1. Cr3Al4Ga4 [Cm]: DFT (r2SCAN) mean bond length between the Ga site and its 12 nearest neighbours 2.698 angstrom